Computed values

| formula | space group | system | functional | electronic density of states near the Fermi level (within about 0.4 eV) [states/eV per atom] |
|---|---|---|---|---|
| Al3Ga2N3P2 | R3m, No. 160 | point defect Ge_{P} (next to 1 Al and 3 Ga), 1 in 8 | r²SCAN | 0.092 |